Calculated properties

| crystal | symmetry | theory | remark | top zone-centre optical mode [cm-1] |
|---|---|---|---|---|
| trigonal NbMoCSi | P3m1, No. 156 | MACE-MPA-0 (machine-learned potential) | without LO-TO splitting | 445 |